r2SCAN run on AgNi5Te8 in I-4m2, No. 119, neutral vacancy on the nickel sublattice (4-fold site), 28-atom supercell, elemental reference states finished: E_f = 0.13 eV
r2SCAN+rVV10 run on CuIn4 in C2/m, neutral C interstitial, 30-atom cell, In-rich (remark: doubtful: it includes the strain energy of another functional's geometry) finished: E_f = 2.85 eV
r2SCAN run on Ti2Al5 in P-1, neutral Al vacancy (site 1 of 3), 28-atom cell, Al-rich finished: E_f = 1.78 eV
PBEsol run on ScRu6P4 in P-6m2, No. 187, neutral vacancy on the phosphorus sublattice (9-fold site), 33-atom supercell, elemental reference states finished: E_f = 5.22 eV
r2SCAN run on copper(I) telluride (Cu2Te) in Cmcm, No. 63, neutral vacancy on the copper sublattice (11-fold site), 36-atom simulation cell, Te-rich chemical potentials (remark: doubtful: it includes the strain energy of another functional's geometry) finished: E_f = 0.33 eV
LDA run on Cd2HgSeTe2 in C2, No. 5, neutral antisite mercury on the tellurium sublattice, 24-atom supercell, elemental reference states (remark: doubtful: it includes the strain energy of another functional's geometry) finished: E_f = 1.37 eV
HSE06 run on La4Sn3 in I-43d, neutral Sn vacancy, 28-atom cell, Sn-rich (remark: doubtful: it includes the strain energy of another functional's geometry) finished: E_f = 3.18 eV
PBEsol run on Ta5NbN3 in R3, neutral Nb vacancy, 36-atom cell, from the pure elements finished: E_f = 2.48 eV